Computed values

PtTaNbTe6 (platinum tantalum niobium telluride) (space group No. 8), -1.5% isotropic strain within the (001) plane
functional: HSE12s
computed band gap: 0.0 eV

MgCdCo2Ni2In2 (space group P-4m2), at 8 GPa
functional: HSE
computed band gap: 0.0 eV

Al2Se3S2 (space group No. 8)
functional: RS-DDH
computed band gap: 2.7 eV

C4H4GaI3N2 (space group P-1)
functional: SCAN0
computed band gap: 4.3 eV

In3B2As5 (space group Imm2), +1.5% biaxial strain in the (100) plane
functional: HSE
computed band gap: 0.3 eV

Ga4TiO8 (gallium titanium oxide) (space group No. 12), +4.5% [001]/[010] shear strain
functional: WC
computed band gap: 2.4 eV

intermetallic RhLi7 (space group No. 225)
functional: HSE
computed band gap: 0.0 eV

C12H6N2O2S (space group No. 14)
functional: HSE06+D3
computed band gap: 3.1 eV

Pb4STe3 (space group No. 160)
functional: HSE
computed band gap: 0.9 eV

Cs2HfBr5I (space group No. 107)
functional: r²SCAN
computed band gap: 3.1 eV

Hf5Mn4Co (space group P4/mmm)
functional: HSE12s
remark: doubtful: it relaxed to a cell whose proportions differ from the given one's by over 8%
computed band gap: 0.0 eV

Y2SSe2 (space group No. 12)
functional: evGW@r2SCAN
computed band gap: 3.0 eV